First-principles data

The (011) surface of Ag3Cu3P2S8 (P1) (ending in Ag over S and CuS, from the bulk band edges) was studied in HSE06, where its ionization energy equals 5.8 eV.